DFT results

## InNb2S4 (Imm2)
DFT (r2SCAN) results
volume-normalized absorption cross section of a small nanosphere in water (400–700 nm): 7.5 μm²/μm³
volume-normalized absorption cross section of a small nanosphere in water (700–1350 nm): 3.8 μm²/μm³

## strontium copper rhodium oxide (Sr₂CuRhO₆) (I4/m, #87)
DFT (r2SCAN) results
volume-normalized absorption cross section of a small nanosphere in water (400–700 nm): 22 μm²/μm³
volume-normalized absorption cross section of a small nanosphere in water (700–1350 nm): 9.1 μm²/μm³

## Ca4PtZn3 (Pmm2)
DFT (r2SCAN) results
volume-normalized absorption cross section of a small nanosphere in water (400–700 nm): 37 μm²/μm³
volume-normalized absorption cross section of a small nanosphere in water (700–1350 nm): 5.7 μm²/μm³

## NdHg intermetallic (Pm3̄m, #221)
DFT (r2SCAN) results
volume-normalized absorption cross section of a small nanosphere in water (400–700 nm): 18 μm²/μm³
volume-normalized absorption cross section of a small nanosphere in water (700–1350 nm): 5.8 μm²/μm³

## SrAu₂Bi₄ intermetallic (Cmmm, #65)
r²SCAN+rVV10 results
volume-normalized absorption cross section of a small nanosphere in water (400–700 nm): 19 μm²/μm³
volume-normalized absorption cross section of a small nanosphere in water (700–1350 nm): 4.2 μm²/μm³

## Sc2CoPdC (P4/mmm)
DFT (r2SCAN) results
volume-normalized absorption cross section of a small nanosphere in water (400–700 nm): 20 μm²/μm³
volume-normalized absorption cross section of a small nanosphere in water (700–1350 nm): 8.1 μm²/μm³

## V₂W₃Mo₃ intermetallic (Immm, #71)
DFT (r2SCAN) results
volume-normalized absorption cross section of a small nanosphere in water (400–700 nm): 11 μm²/μm³
volume-normalized absorption cross section of a small nanosphere in water (700–1350 nm): 3.9 μm²/μm³

## Zr₅Nb intermetallic (Cmmm, #65)
DFT (r2SCAN) results
volume-normalized absorption cross section of a small nanosphere in water (400–700 nm): 15 μm²/μm³
volume-normalized absorption cross section of a small nanosphere in water (700–1350 nm): 4.8 μm²/μm³

## SrMg₂In₃ intermetallic (Cmcm, #63)
DFT (r2SCAN) results
volume-normalized absorption cross section of a small nanosphere in water (400–700 nm): 13 μm²/μm³
volume-normalized absorption cross section of a small nanosphere in water (700–1350 nm): 3.3 μm²/μm³

## La₈As₃SeS₄ (R3̄m, #166)
r²SCAN+rVV10 results
volume-normalized absorption cross section of a small nanosphere in water (400–700 nm): 11 μm²/μm³
volume-normalized absorption cross section of a small nanosphere in water (700–1350 nm): 28 μm²/μm³

## D019 Fe3Ga (P63/mmc)
DFT (r2SCAN) results
volume-normalized absorption cross section of a small nanosphere in water (400–700 nm): 15 μm²/μm³
volume-normalized absorption cross section of a small nanosphere in water (700–1350 nm): 4.7 μm²/μm³

## strontium lanthanum manganese oxide (SrLa₃Mn₄O₁₂) (Im3̄m, #229)
r²SCAN+U results
volume-normalized absorption cross section of a small nanosphere in water (400–700 nm): 16 μm²/μm³
volume-normalized absorption cross section of a small nanosphere in water (700–1350 nm): 23 μm²/μm³

## Co₄Cu intermetallic (I4/m, #87)
DFT (r2SCAN) results
volume-normalized absorption cross section of a small nanosphere in water (400–700 nm): 14 μm²/μm³
volume-normalized absorption cross section of a small nanosphere in water (700–1350 nm): 3.6 μm²/μm³

## silver copper fluoride (AgCuF₄) (I4/mcm, #140)
r²SCAN+U results
volume-normalized absorption cross section of a small nanosphere in water (400–700 nm): 8.8 μm²/μm³
volume-normalized absorption cross section of a small nanosphere in water (700–1350 nm): 18 μm²/μm³

## YPdIn (Pnma)
DFT (r2SCAN) results
volume-normalized absorption cross section of a small nanosphere in water (400–700 nm): 21 μm²/μm³
volume-normalized absorption cross section of a small nanosphere in water (700–1350 nm): 5.4 μm²/μm³

## CrPdAl₂ intermetallic (P4/mmm, #123)
DFT (r2SCAN) results
volume-normalized absorption cross section of a small nanosphere in water (400–700 nm): 13 μm²/μm³
volume-normalized absorption cross section of a small nanosphere in water (700–1350 nm): 6.6 μm²/μm³